Calculations on tetragonal BaMg2InGe (space group I4mm) with DFT (r2SCAN) yield a cell volume per atom of 27.1 Å³ per atom.
With r2SCAN+rVV10, we obtain for orthorhombic RbGdZnSe3 (space group Cmcm) a cell volume per atom of 28.4 Å³ per atom.
With DFT (r2SCAN), we obtain for orthorhombic ZnRh3O6 (space group Cmmm) a cell volume per atom of 10.9 Å³ per atom.
With DFT (r2SCAN), we obtain for orthorhombic Ca3MgZn (space group Cmcm) a cell volume per atom of 30.7 Å³ per atom.